formula & symmetry & case & functional & remark & result \\
\hline
rhombohedral ScSiSe$_{3}$ & R$\bar{3}$, no. 148 & +4.5% biaxial strain in the (0001) plane, other dimensions held & rev-vdW-DF2 & - & strain energy 33.90 meV per atom; average of the two in-plane principal stresses (tension taken as positive) 4.688 GPa \\
BaIrSiO6 & P312 & +6.75% shear strain between [0001] and [11-20] & DFT-PBEsol & doubtful & strain energy 6.213 meV per atom; σ$_{shear}$ 2.044 GPa \\
orthorhombic Ag$_{2}$CaSiS$_{4}$ & Pmn2$_{1}$, no. 31 & +3% biaxial strain in the (001) plane & DFT (LDA) & - & strain energy 9.614 meV per atom; average of the two in-plane principal stresses (tension taken as positive) 2.504 GPa \\
tetragonal tantalum monophosphide (TaP) & I4$_{1}$md, no. 109 & -1% uniaxial strain along [001] & hybrid DFT (HSE06) & - & strain energy 1.142 meV per atom; uniaxial normal stress (compression negative) -2.395 GPa \\
orthorhombic SrSnO3 & Pnma & +1.8% shear strain between [001] and [010] & rigid-ion Morse (force field) & - & strain energy 1.210 meV per atom; σ$_{shear}$ 1.608 GPa \\
monoclinic ordered Bi$_{2}$Te$_{2}$Se$_{0.5}$S$_{0.5}$ & P2/m, no. 10 & -2.25% uniaxial strain along [010], other dimensions held & r2SCAN+D3(BJ) & - & strain energy 4.224 meV per atom; uniaxial normal stress (compression negative) -1.865 GPa \\
orthorhombic Ba$_{3}$Sn$_{2}$O$_{7}$ & Cmmm, no. 65 & -1.6% biaxial strain in the (100) plane & rigid-ion Morse (force field) & doubtful: it relaxed to a cell whose proportions differ from the given one's by over 8% & strain energy 4.529 meV per atom; average of the two in-plane principal stresses (tension taken as positive) -3.169 GPa \\
β-trilithium tantalate & C2/c, no. 15 & +2% uniaxial strain along [001] & MACE-MPA-0 (machine-learned potential) & - & strain energy 1.736 meV per atom; uniaxial normal stress (compression negative) 2.769 GPa \\
hexagonal ordered NaSe$_{0.5}$S$_{0.5}$ & P6$_{3}$mc, no. 186 & -1.6% biaxial strain in the (10-10) plane & DFT-PBEsol & - & strain energy 2.064 meV per atom; average of the two in-plane principal stresses (tension taken as positive) -0.769 GPa \\
3R-copper(I) gallium oxide & - & +1.12% shear strain between [1-100] and [0001] & SOGGA11 & - & strain energy 0.191 meV per atom; σ$_{shear}$ 0.428 GPa \\
cubic NaSrHgBi & F$\bar{4}$3m, no. 216 & -4.5% biaxial strain in the (001) plane & PET-MAD-S 1.6 (machine-learned potential) & - & strain energy 22.34 meV per atom; average of the two in-plane principal stresses (tension taken as positive) -2.599 GPa \\
tetragonal SrCuSeF & P4/nmm, no. 129 & +0.75% biaxial strain in the (001) plane & CHGNet 0.3.0 (machine-learned potential) & - & strain energy 0.408 meV per atom; average of the two in-plane principal stresses (tension taken as positive) 0.453 GPa \\
orthorhombic TiNiCu$_{4}$Al$_{2}$ & Pmmm, no. 47 & +1% biaxial strain in the (010) plane & SevenNet-0 (machine-learned potential) & doubtful: it relaxed to a cell whose proportions differ from the given one's by over 8% & strain energy 1.276 meV per atom; average of the two in-plane principal stresses (tension taken as positive) 1.636 GPa \\
trigonal HfZrTiSe$_{6}$ & P312, no. 149 & +0.5% biaxial strain in the (0001) plane & r2SCAN+D3(BJ) & - & strain energy 0.468 meV per atom; average of the two in-plane principal stresses (tension taken as positive) 0.715 GPa \\
Ta5VCo10 & Immm & +3% biaxial strain in the (001) plane & DFT-PBEsol & doubtful & strain energy 22.49 meV per atom \\
orthorhombic VNi$_{5}$ & Cmmm, no. 65 & -1.5% uniaxial strain along [001] & SevenNet-0 (machine-learned potential) & - & strain energy 0.893 meV per atom; uniaxial normal stress (compression negative) -1.717 GPa \\
rhombohedral cadmium carbodiimide (CdCN$_{2}$) & R$\bar{3}$m, no. 166 & +3.6% shear strain between [11-20] and [0001] & DFT (LDA) & - & strain energy 0.227 meV per atom; σ$_{shear}$ 0.184 GPa \\
A15 V$_{3}$Ge & - & +3.38% shear strain between [001] and [110] & PET-OMat-S (machine-learned potential) & - & strain energy 2.600 meV per atom; σ$_{shear}$ 1.833 GPa \\
SnCd3STe3 & P3m1 & +0.8% biaxial strain in the (11-20) plane & DFT-PBEsol & - & strain energy 0.460 meV per atom; average of the two in-plane principal stresses (tension taken as positive) 0.368 GPa \\
VMn2Si & P4/mmm & -1.5% biaxial strain in the (001) plane & CHGNet 0.3.0 (machine-learned potential) & doubtful: it relaxed to a cell whose proportions differ from the given one's by over 8% & strain energy 1.260 meV per atom; average of the two in-plane principal stresses (tension taken as positive) -1.141 GPa \\
Sn6TeSe & Pmm2 & -0.8% biaxial strain in the (010) plane & PET-OMAD-S (machine-learned potential) & - & strain energy 1.607 meV per atom; average of the two in-plane principal stresses (tension taken as positive) -1.188 GPa \\
trigonal Ti$_{6}$O & P$\bar{3}$1c, no. 163 & -2% biaxial strain in the (0001) plane & SevenNet-0 (machine-learned potential) & - & strain energy 6.465 meV per atom; average of the two in-plane principal stresses (tension taken as positive) -3.400 GPa \\
rhombohedral W$_{2}$CoAl$_{3}$ & R$\bar{3}$m, no. 166 & -3% biaxial strain in the (0001) plane & EAM (force field) & doubtful: it relaxed to a cell whose proportions differ from the given one's by over 8% & strain energy 23.68 meV per atom; average of the two in-plane principal stresses (tension taken as positive) -8.500 GPa \\
wurtzite-stannite Cu2HgGeS4 & Pmn21 & +2.25% biaxial strain in the (010) plane & DFT (r2SCAN) & - & strain energy 7.642 meV per atom; average of the two in-plane principal stresses (tension taken as positive) 2.821 GPa \\